intermediate of the gas-phase reaction CoCp2 + Si(OCH3)(OSiH3)3 → Co(CH3O)Cp + Si(OSiH3)3(cyclo[CHCHCHCHCH]), doublet, with both the old and the new bonds; second reactant: a molecular model of a methoxy group; surface modeled: silica by ωB97X-D3(BJ) → entropy relative to the separated reactants at 298 K and 1 bar -241.0 J/(mol K), Hirshfeld fragment charge (first reactant) 0.32 e, total spin population on the atoms of the first reactant 0.98
reactant complex of the gas-phase ligand exchange Ni(acac)2 + AlI3 → Ni(acac)I + Al(acac)I2, triplet; acac: acetylacetonate by ωB97X-D3(BJ) (remark: a ground state's spin is unsure) → entropy relative to the separated reactants at 298 K and 1 bar -202.5 J/(mol K)
product complex of the gas-phase protolysis Ru(Me-amd)2(CO)2 + HCOOH → Ru(Me-amd)(HCOO)(CO)2 + HMe-amd, singlet; HMe-amd: N,N'-dimethylacetamidine, Me-amd: N,N'-dimethylacetamidinate by ωB97X-D3(BJ) → entropy relative to the separated reactants at 298 K and 1 bar -198.3 J/(mol K), Hirshfeld fragment charge (first reactant) 0.31 e
pre-reactive complex in the gas-phase reaction of RhF6 with CH3CH(CH3)OH forming Rh(CH3CH(CH3)O)F5 and HF, quartet by ωB97X-D3(BJ) → entropy relative to the separated reactants at 298 K and 1 bar -135.8 J/(mol K), Hirshfeld fragment charge (first reactant) -0.48 e, total spin population on the atoms of the first reactant 2.00
pre-reaction adduct of Nb(N(CH3)2)5 and HCOOH on the gas-phase protolysis path yielding Nb(N(CH3)2)4(HCOO) + HN(CH3)2, singlet by ωB97X-D3(BJ) → entropy relative to the separated reactants at 298 K and 1 bar -170.0 J/(mol K), Hirshfeld fragment charge (first reactant) 0.14 e
the reactant complex of the gas-phase protolysis Ir(cod)Cp + HI → Ir(cod)I + CpH, singlet; cod: 1,5-cyclooctadiene by ωB97X-D3(BJ) → entropy relative to the separated reactants at 298 K and 1 bar -145.3 J/(mol K), Hirshfeld fragment charge (first reactant) 0.05 e